Simulation summary

a mean-field microkinetic model on RPBE//rev-vdW-DF2 (worse than guessing on published processes) predicts that thermal ALD of CoSi2 on Co/Si-terminated CoSi2(110) from Co(iPr-amd)2, then SiH3N(CH3)2 (doses: 10 Pa for 2 s then 100 Pa for 10 s, with 5 s purges, iPr-amd: N,N'-diisopropylacetamidinate) (remark: this model missed its lab check; the precursor already loosens a ligand as it lands; the model has no sink for the precursor's carbon, so any that stays limits growth; the precursor may be bound too weakly, as this method favours another spin; no growth of CoSi2, with solid Si3N4 favoured; that may be false, as this functional puts deposition too far uphill; not yet steady) has a net Co growth per cycle (100 °C) of 0.045 atoms/nm² and a net Si growth per cycle (100 °C) of 0.091 atoms/nm².